First-principles data

## substitutional Ga on the Se site in freestanding 2H-WSe₂ monolayer
HSE06 results
remark: a lower bound, as the guest's own compounds aren't counted; not checked against measurements
ΔH_f(q = 0), W-rich, Ga referenced to its elemental solid: 2.57 eV
ΔH_f(q = 0), Se-rich, Ga referenced to its elemental solid: 3.54 eV

## CH2 on S's site in free-standing monolayer 2H-MoS2
rev-vdW-DF2 results
remark: not checked against measurements
formation energy when neutral (from graphite, H2 gas and α-S): 2.19 eV

## Zr atom adsorbed on the surface of a freestanding 1T-ZrS₂ monolayer
rev-vdW-DF2 results
remark: not checked against measurements
formation energy of the neutral defect relative to hcp Zr: 0.20 eV
formation energy of the neutral defect under Zr-rich conditions: 0.20 eV
formation energy of the neutral defect under S-rich conditions: 4.90 eV

## F_Se in free-standing monolayer 1T-PtSe₂
r2SCAN+rVV10 results
remark: not checked against measurements
E_form (neutral, F₂(g) and Se(s) reservoirs): -0.81 eV

## substitutional Br on the S site in freestanding 2H-WS₂ monolayer
rev-vdW-DF2 results
remark: a lower bound, as the guest's own compounds aren't counted; not checked against measurements
ΔH_f(q = 0), W-rich, Br referenced to its elemental solid: 1.01 eV
ΔH_f(q = 0), S-rich, Br referenced to its elemental solid: 2.25 eV

## Ti_i (intralayer) in free-standing monolayer 2H-MoTe₂
rev-vdW-DF2 results
remark: not checked against measurements
formation energy of the neutral defect relative to hcp Ti: 0.59 eV

## nitrogen atom replacing tellurium in a free-standing GaTe monolayer
r2SCAN+rVV10 results
remark: not checked against measurements
E_form (neutral, N₂(g) and Te(s) reservoirs): 1.87 eV

## an adatom of Cu on free-standing monolayer 1T-SnS2
HSE06 results
remark: not checked against measurements
neutral-state formation energy with face-centred cubic copper as the reference phase: 0.79 eV